DFT results

Compound & Space group & Method & Result \\
\hline
NaNbS2 & P63/mmc & r2SCAN meta-GGA & crystallographic density D$_x$ 4.18 g/cm3; energy relative to competing phases -53 meV/atom; E$_{coh}$ per atom 4.79 eV/atom \\
YMgTl & P$\bar{6}$2m, No. 189 & r2SCAN meta-GGA & crystallographic density D$_x$ 6.94 g/cm3; energy relative to competing phases -125 meV/atom; E$_{coh}$ per atom 3.09 eV/atom; DOS at the Fermi level 0.10 per eV per atom \\
Cs$_4$Rb$_3$Ni$_2$F$_{11}$ & I4/mmm, No. 139 & r²SCAN+U & crystallographic density D$_x$ 4.67 g/cm3; energy relative to competing phases 11 meV/atom \\
Ti$_3$Ni$_3$AlSi$_2$ & P$\bar{6}$2m, No. 189 & r2SCAN meta-GGA & crystallographic density D$_x$ 5.59 g/cm3; E$_{coh}$ per atom 5.29 eV/atom; DOS at the Fermi level 0.62 per eV per atom \\
CaBe(OH)$_4$ & Cc, No. 9 & r²SCAN+rVV10 & crystallographic density D$_x$ 2.40 g/cm3; energy relative to competing phases 41 meV/atom; E$_{coh}$ per atom 4.60 eV/atom \\
KPbNbTcO$_6$ & P4mm, No. 99 & r²SCAN+rVV10 & crystallographic density D$_x$ 7.01 g/cm3; energy relative to competing phases -8 meV/atom; E$_{coh}$ per atom 5.66 eV/atom \\
Ni12Si5 & I4/m & r2SCAN meta-GGA & crystallographic density D$_x$ 7.51 g/cm3; energy relative to competing phases 3 meV/atom; E$_{coh}$ per atom 5.14 eV/atom; DOS at the Fermi level 0.41 per eV per atom \\
ZnThN$_2$ & Pna2$_1$, No. 33 & r2SCAN meta-GGA & crystallographic density D$_x$ 8.59 g/cm3; energy relative to competing phases 146 meV/atom; E$_{coh}$ per atom 5.23 eV/atom \\
Na$_2$MgI$_4$ & I$\bar{4}$, No. 82 & r2SCAN meta-GGA & crystallographic density D$_x$ 3.13 g/cm3; energy relative to competing phases 67 meV/atom; E$_{coh}$ per atom 2.58 eV/atom \\
Cs$_2$AgAlF$_6$ & P4/mmm, No. 123 & r2SCAN meta-GGA & crystallographic density D$_x$ 4.96 g/cm3; E$_{coh}$ per atom 4.32 eV/atom \\
Al$_2$VF$_9$ & P$\bar{3}$m1, No. 164 & r²SCAN+U & crystallographic density D$_x$ 3.04 g/cm3; energy relative to competing phases 22 meV/atom \\
GdInO$_3$ & P6$_3$/mmc, No. 194 & r2SCAN meta-GGA & crystallographic density D$_x$ 7.32 g/cm3; energy relative to competing phases 20 meV/atom; E$_{coh}$ per atom 5.76 eV/atom \\